Simulation summary

Crystal; Symmetry; System; Method; Remark; Result
amorphous In-Ga-Zn oxide (In:Ga:Zn = 4:1:1); -; "O atom (bonded to 1 In, 1 Ga and 2 Zn; 3.36 Å from the defect) at an O vacancy (charge +2; the missing O was bonded to 3 In and 1 Zn; nearest metals In at 2.4 Å, In at 2.4 Å, In at 2.5 Å, Zn at 2.5 Å and Zn at 3.2 Å)"; HSE06 on r²SCAN geometries; "such values missed their lab check; a learned potential made the glass"; ¹⁷O C_Q 2.15 MHz
gas-phase reaction BiH2(hmds) → BiH2 + hmds; -; hmds: bis(trimethylsilyl)amido; a collision-limit estimate on CCSD(T)//PBE0-D3(BJ); not checked against measurements; "maximum possible log10 k∞ at 200 °C, k∞ in s⁻¹ -7.6; maximum possible log10 k∞ at 300 °C, k∞ in s⁻¹ -2.9; maximum possible log10 k∞ at 400 °C, k∞ in s⁻¹ 0.4"
amorphous SiO2 with 4.1 OH groups/nm²; -; "C atom (in a molecule with no bond to the surface; bonded to H, 2 C and Ru; one of 5 alike) of intact adsorbed (2,4-dimethylpentadienyl)(ethylcyclopentadienyl)ruthenium, adsorbate coverage of 0.69 per nm²"; PBEsol ΔSCF on r²SCAN+rVV10 geometries; "not checked against measurements; one small patch, and a learned potential made the glass; the surface is metastable, as it has a lower form"; core-level C 1s binding-energy shift (relative to C bonded to H, 2 C and Ru in gaseous Ru(EtCp)(dmpd), 1.43, 1.43 and 2.22 Å from its heavy neighbours) 0.05 eV
bare TiN(100); -; "MoF6 adsorbed on a full inhibitor layer of ethanol (bound by EtOH → C2H5O* + ½ H2; 6.7 per nm²), less one molecule per cell,, 1.78 nm² cell, gas at 10 Pa"; transition-state theory on optB88-vdW//r²SCAN+rVV10; "not checked against measurements; with estimated vibrations"; log10 θ_eq of the intact molecule at 400 °C, neglecting reactions 0.0
monoclinic hafnium oxide; -; Se(O) center, 4e Wyckoff site with mixed coordination by hafnium (3) and oxygen (1), ⟨d⟩ = 2.19 Å over all neighbours; HSE06; a further charge may be stable; maximum stable charge state 6 e
gas-phase reaction Zr(OEt)4 → Zr(OEt)3 + OEt; -; -; ωB97M(2)//PBE0-D3(BJ); not checked against measurements; bond dissociation enthalpy (BDE) at 298 K 470.6 kJ mol⁻¹
the reaction SiH3* → SiH2* + H* on Mo(321); -; -; rev-vdW-DF2; -; "length of the breaking Si-H bond in the transition state 2.03 angstrom; absolute value of the transition-state imaginary frequency, frozen slab 570 cm-1; net charge on the adsorbate at the saddle point (Bader partitioning) -0.68 e; ZPE difference between transition state and initial state -0.07 eV"
dinickel silicide (Ni2Si); Pnma; Cl(i) center; r²SCAN; not checked against measurements; "E_f − E_f,min for Cl sites, Ni-rich limit bounded by zero native defect formation energy 3.78 eV; E_f − E_f,min for Cl sites, Si-rich limit bounded by zero native defect formation energy 2.11 eV; ΔE_f relative to the most stable Cl site (midpoint chemical potentials) 2.66 eV"
HCN(ads) on the mixed Si–Ti termination of C54-TiSi2(131) (unit cell edges a < b < c); -; -; detailed balance with unit sticking on rev-vdW-DF2; "this method missed its lab check on binding energies; the surface itself rearranges"; "log10(k_d/s⁻¹) for desorption at 200 °C -4.6; log10(k_d/s⁻¹) for desorption at 300 °C -0.8; log10(k_d/s⁻¹) for desorption at 400 °C 1.8"
3C-silicon carbide; -; Y(C) center; HSE06; not checked against measurements; lowest stable defect charge state 0.00 e
dissociative ionization of gas-phase TaO2Cl by electron impact to give TaO2⁺ + Cl + 2e⁻; -; -; PBE0-D3(BJ)//ωB97X-D3(BJ); not checked against measurements; thermochemical threshold at 0 K 13.23 eV
silicon-I; -; (H(i) + Au(Si)) complex, charge +1, spin 1/2, about C1 symmetry, nucleus: Si with 3 Si at 2.32 to 2.39 Å and 1 Au at 2.36 Å, 4.01 Å from the atom with the most spin; HSE06; the isotropic part lacks core polarization; "isotropic part of the ²⁹Si hyperfine tensor -8.03 MHz; anisotropic ²⁹Si hyperfine constant b (A∥ = a + 2b) -6.80 MHz"
reaction cyclo[C(CH2CH3)CH2CH2CHCH]* → EtCpH* + H* on Rh(111); -; EtCpH: 1-ethylcyclopentadiene; r²SCAN+rVV10//rev-vdW-DF2; "the same calculation in rev-vdW-DF2 missed its lab check; the slab's lower magnetic state isn't used"; forward barrier E_a,fwd, referenced to the adsorbed reactant 0.36 eV
O-site N in amorphous Ga-Zn mixed oxide ([Ga]:[Zn] = 2:1); -; O site, originally CN = 3 with r(O–Ga) = 1.82, 1.84 Å and r(O–Zn) = 1.95 Å; HISS; "a learned potential made the glass; not checked against measurements, and a related check on crystals missed; one site in one model"; "O vacancy filling energy relative to ½N2 (q = 0 empty, q = -1 filled, E_F at the CBM, negative if exothermic) -0.87 eV; O vacancy filling energy relative to ½N2 (q = +2 empty, q = -1 filled, E_F at the CBM, negative if exothermic) -2.53 eV"
CH2C(C)CH2 dissociation into CH2CCH2 and atomic C on the Al-terminated (001) surface of θ-CuAl2; -; -; rev-vdW-DF2; "the saddle has no imaginary mode on a rigid slab; a much lower path may exist"; "C···C distance in the TS, breaking bond 1.56 angstrom; net charge on the adsorbate at the saddle point (Bader partitioning) -3.19 e; ZPE difference between transition state and initial state -0.08 eV"
the gas-phase dissociative ionization e⁻ + GaMe2(iBu) → GaMe2⁺ + iBu + 2 e⁻; -; -; ωB97M-V//ωB97X-D3(BJ); not checked against measurements; thermochemical threshold at 0 K 8.99 eV